LDA gives ordered In0.5Ga0.5Se (space group R3m) a volume of 25.4 Å³ per atom. PET-MAD-S 1.6+D3(BJ) (machine-learned potential) gives 1T-stannic sulfide a formation energy of -0.60 eV per atom. In the lab, SnS2 (P-3m1) shows a formation enthalpy of -153.6 kJ/mol, or -0.5307 eV/atom (298 K). PBEsol predicts that Co-site Ni in B20 cobalt monosilicide (space group P2_13) (on 1 of 16 sublattice sites) has a computed gap between filled and empty levels of 0.000 eV. PBE gives S substituting for N (site 1 of 2) in Zr4CN3 (space group R-3m) (16.7% S) a lattice constant a of 3.303 Å, a lattice constant c of 33.34 Å, a mean distance from the doped site to its 6 nearest neighbours of 2.683 Å and a change in volume per atom of 5.708 %.